Computed values

DFT-HSE06 gives the (100) surface of Ga4Al2AsSb5 [C2] (12.8 Å film) a surface energy γ of 0.59 J/m².